{"compound": "tetragonal AlSr2NbO6", "space_group": "P4/mmm", "system": "P4/mmm site ordering, fraction of unlike pairs = 67%", "method": "DFT-r2SCAN", "volume [Å³ per atom]": 12}